Calculated properties

GGA-PBEsol gives Mg5HgSe5Te in P3m1 a calculated density of 4.211 g/cc, a mean NN distance of 2.598 Å, an a-axis lattice constant of 4.300 Å, a lattice parameter c of 20.80 Å and a mean distance between the magnesium site and the 4 closest atoms of 2.619 Å.
When unstrained MgO (rock-salt, Fm-3m) is measured, the band gap is 7.8 eV (approximate). GW (G0W0@PBE) gives wurtzite MgO (+1.5% biaxial strain parallel to (0001)) a calculated bandgap energy of 5.4 eV.